Relaxed structures from a DFT study of CH3 adsorbed on Al/Ni-terminated NiAl(110) precovered with 8.5 CH3 per nm²

They can include metastable forms and reference structures, such as a clean host or a free molecule. Learned potentials proposed many of the starting structures, and made any amorphous part.

A slab (Al32C9H27Ni32), relaxed in rev-vdW-DF2 with the first 32 atoms held:
100
Lattice="9.9787 0 0 -3.3262 9.408 0 0 0 22.5" pbc="T T F"
Ni 0 0 6
Al 2.495 0 6
Ni 4.989 0 6
Al 7.484 0 6
Al -0.832 2.352 6
Ni 1.663 2.352 6
Al 4.158 2.352 6
Ni 6.652 2.352 6
Ni -1.663 4.704 6
Al 0.832 4.704 6
Ni 3.326 4.704 6
Al 5.821 4.704 6
Al -2.495 7.056 6
Ni 0 7.056 6
Al 2.495 7.056 6
Ni 4.989 7.056 6
Al 0.832 1.176 8.037
Ni 3.326 1.176 8.037
Al 5.821 1.176 8.037
Ni 8.316 1.176 8.037
Ni 0 3.528 8.037
Al 2.495 3.528 8.037
Ni 4.989 3.528 8.037
Al 7.484 3.528 8.037
Al -0.832 5.88 8.037
Ni 1.663 5.88 8.037
Al 4.158 5.88 8.037
Ni 6.653 5.88 8.037
Ni -1.663 8.232 8.037
Al 0.832 8.232 8.037
Ni 3.326 8.232 8.037
Al 5.821 8.232 8.037
Al 9.145 2.347 9.94
Al 5.835 4.685 9.938
Ni 9.973 0.001 10.024
Ni 1.681 2.39 10.035
Al 0.827 4.715 10.04
Al -2.469 7.059 10.039
Ni 5.025 7.054 10.015
Al 4.174 2.32 10.068
Ni 6.632 2.296 10.106
Ni -1.622 4.738 10.104
Ni 3.332 4.672 10.062
Al 2.454 7.07 10.061
Al -0.791 9.392 10.098
Al 4.126 9.393 10.085
Ni -0.005 7.055 10.347
Ni 1.651 9.392 10.407
Ni 8.388 1.28 11.904
Ni -0.088 3.431 11.884
Ni 5.002 3.672 11.908
Ni 6.556 5.813 11.861
Al 0.887 1.177 11.965
Al 7.435 3.55 11.982
Ni 1.628 5.782 11.979
Al 4.114 5.969 11.98
Ni -1.765 8.205 12.004
Ni 3.35 8.174 12.038
Ni 3.315 1.312 12.08
Al 5.798 8.265 12.086
Al 2.509 3.537 12.201
Al 5.874 1.189 12.42
Al -0.879 5.822 12.408
Al 0.777 8.231 12.479
C -0.31 1.96 13.578
C 6.156 4.39 13.584
C 6.955 8.193 13.841
H 8.712 1.519 13.927
C 2.081 4.733 13.874
H 1.774 5.8 13.924
C 3.901 7.354 13.872
H -1.915 8.284 13.945
C 2.997 1.871 14.023
H -0.28 2.992 13.974
H 5.194 3.969 13.953
H 6.213 5.426 13.964
H 0.464 1.415 14.15
H 6.925 3.846 14.16
H 4.262 6.34 14.157
H 3.049 0.858 14.437
C 6.294 1.278 14.425
H 2.078 2.315 14.422
H 1.317 4.198 14.449
H 3.029 4.675 14.431
C -1.035 5.504 14.429
H 6.701 7.266 14.367
H 2.942 7.457 14.386
H 4.618 8.02 14.367
H 6.546 9.027 14.43
H 3.823 2.449 14.457
C 0.715 8.178 14.519
H 7.031 2.042 14.706
H -1.272 4.465 14.697
H 6.701 0.313 14.754
H -0.096 5.744 14.937
H -1.809 6.13 14.892
H 1.128 7.255 14.946
H -0.307 8.256 14.919
H 1.297 9.008 14.935
H 5.396 1.481 15.026

A slab (Al32C9H27Ni32), relaxed in rev-vdW-DF2 with the first 32 atoms held:
100
Lattice="9.9787 0 0 -3.3262 9.408 0 0 0 22.5" pbc="T T F"
Ni 0 0 6
Al 2.495 0 6
Ni 4.989 0 6
Al 7.484 0 6
Al -0.832 2.352 6
Ni 1.663 2.352 6
Al 4.158 2.352 6
Ni 6.652 2.352 6
Ni -1.663 4.704 6
Al 0.832 4.704 6
Ni 3.326 4.704 6
Al 5.821 4.704 6
Al -2.495 7.056 6
Ni 0 7.056 6
Al 2.495 7.056 6
Ni 4.989 7.056 6
Al 0.832 1.176 8.037
Ni 3.326 1.176 8.037
Al 5.821 1.176 8.037
Ni 8.316 1.176 8.037
Ni 0 3.528 8.037
Al 2.495 3.528 8.037
Ni 4.989 3.528 8.037
Al 7.484 3.528 8.037
Al -0.832 5.88 8.037
Ni 1.663 5.88 8.037
Al 4.158 5.88 8.037
Ni 6.653 5.88 8.037
Ni -1.663 8.232 8.037
Al 0.832 8.232 8.037
Ni 3.326 8.232 8.037
Al 5.821 8.232 8.037
Al 0.821 4.716 9.943
Al -2.486 7.061 9.943
Al 9.128 2.349 10.024
Ni 1.659 2.372 10.029
Al 5.828 4.699 10.031
Ni 4.977 7.026 10.042
Ni 6.644 9.389 9.993
Al 2.529 0.007 10.06
Al 7.448 0.021 10.103
Al 4.203 2.333 10.088
Ni 3.312 4.703 10.087
Ni 8.275 4.674 10.101
Ni 0.024 7.102 10.105
Al 2.484 7.072 10.069
Ni 6.677 2.355 10.357
Ni 1.686 9.403 10.374
Ni 0.076 3.577 11.855
Ni 1.647 5.724 11.916
Ni 6.758 5.981 11.881
Ni -1.718 8.152 11.905
Al 0.818 1.134 11.998
Ni 3.28 1.149 12.017
Ni 8.458 1.227 12.022
Ni 5.071 3.646 11.973
Al -0.777 5.852 11.988
Al 5.769 8.244 11.983
Al 2.54 3.419 12.079
Ni 3.341 8.106 12.076
Al 4.143 5.882 12.16
Al 7.55 3.577 12.45
Al 0.798 8.193 12.432
Al 5.87 1.172 12.451
C 0.504 4.969 13.582
C 6.998 7.488 13.578
C 4.658 4.784 13.846
C 9.487 1.114 13.859
C 2.671 2.276 13.854
H 4.981 3.72 13.902
H 0.473 3.921 13.933
H -2.009 7.914 13.906
H 3.233 1.316 13.964
H 1.462 5.392 13.963
H 6.976 6.453 13.961
C 3.667 7.628 14.03
H 0.405 0.557 14.193
H -0.276 5.48 14.171
H 6.253 8.033 14.184
H 8.645 0.556 14.299
H 1.704 2.122 14.346
H -0.45 2.086 14.356
H 3.719 4.845 14.417
H 5.428 5.33 14.398
H 4.603 7.211 14.415
C 0.361 8.079 14.442
C 5.823 1.278 14.482
H 3.246 2.959 14.493
C 7.673 3.931 14.471
H 2.867 7.008 14.452
H 3.569 8.63 14.463
H 7.785 4.994 14.73
H -0.333 7.268 14.703
H -0.109 9.007 14.798
H 5.319 0.401 14.899
H 6.836 1.323 14.906
H 5.282 2.155 14.859
H 8.522 3.418 14.943
H 6.774 3.579 14.986
H 1.264 7.917 15.048

A slab (Al32C9H27Ni32), relaxed in rev-vdW-DF2 with the first 32 atoms held:
100
Lattice="9.9787 0 0 -3.3262 9.408 0 0 0 22.5" pbc="T T F"
Ni 0 0 6
Al 2.495 0 6
Ni 4.989 0 6
Al 7.484 0 6
Al -0.832 2.352 6
Ni 1.663 2.352 6
Al 4.158 2.352 6
Ni 6.652 2.352 6
Ni -1.663 4.704 6
Al 0.832 4.704 6
Ni 3.326 4.704 6
Al 5.821 4.704 6
Al -2.495 7.056 6
Ni 0 7.056 6
Al 2.495 7.056 6
Ni 4.989 7.056 6
Al 0.832 1.176 8.037
Ni 3.326 1.176 8.037
Al 5.821 1.176 8.037
Ni 8.316 1.176 8.037
Ni 0 3.528 8.037
Al 2.495 3.528 8.037
Ni 4.989 3.528 8.037
Al 7.484 3.528 8.037
Al -0.832 5.88 8.037
Ni 1.663 5.88 8.037
Al 4.158 5.88 8.037
Ni 6.653 5.88 8.037
Ni -1.663 8.232 8.037
Al 0.832 8.232 8.037
Ni 3.326 8.232 8.037
Al 5.821 8.232 8.037
Al 4.148 2.368 9.937
Al 0.836 4.706 9.939
Al -0.823 2.337 10.04
Ni 8.3 4.661 10.035
Ni 0.01 7.053 10.024
Al -0.854 9.403 10.039
Ni 1.632 9.407 10.015
Ni 1.626 2.315 10.104
Ni 6.651 2.38 10.063
Al 5.808 4.732 10.067
Ni 3.351 4.756 10.106
Al 2.53 7.067 10.084
Al 7.447 7.069 10.099
Al 4.202 9.39 10.061
Ni -3.317 9.404 10.346
Ni 5.006 7.067 10.406
Ni 3.43 1.239 11.861
Ni 4.982 3.379 11.908
Ni 0.092 3.619 11.883
Ni 1.595 5.771 11.903
Al 5.871 1.082 11.981
Ni 8.357 1.268 11.979
Al 2.548 3.502 11.982
Al -0.883 5.874 11.962
Ni -1.554 8.254 12.004
Ni 3.309 8.285 12.038
Ni 6.666 5.734 12.079
Al 0.861 8.194 12.086
Al 7.476 3.511 12.206
Al 0.885 1.228 12.407
Al 4.108 5.862 12.42
Al 5.882 8.225 12.477
C 3.827 2.657 13.583
C 0.312 5.091 13.576
C -0.293 8.265 13.842
H 8.219 1.239 13.924
C 7.911 2.306 13.875
H 1.269 5.531 13.926
H -1.403 8.18 13.945
C 2.76 9.097 13.874
H 3.772 1.621 13.962
H 4.789 3.079 13.954
H 0.282 4.059 13.971
C 6.984 5.157 14.02
H -0.462 5.636 14.148
H 5.72 0.701 14.16
H 3.057 3.199 14.159
C 1.044 1.543 14.429
H 6.964 2.361 14.434
H 8.675 2.841 14.45
H 7.907 4.726 14.422
C 3.691 5.765 14.425
H 6.922 6.172 14.429
H 0.111 7.429 14.43
H 2.047 8.427 14.368
H 3.72 8.999 14.388
H -0.036 9.19 14.369
H 6.163 4.574 14.454
C 5.947 8.266 14.518
H 1.261 2.587 14.698
H 2.948 5.005 14.703
H 3.291 6.732 14.76
H 1.833 0.933 14.886
H 0.113 1.282 14.94
H 5.364 7.436 14.931
H 6.97 8.182 14.915
H 4.588 5.551 15.024
H 5.537 9.188 14.951
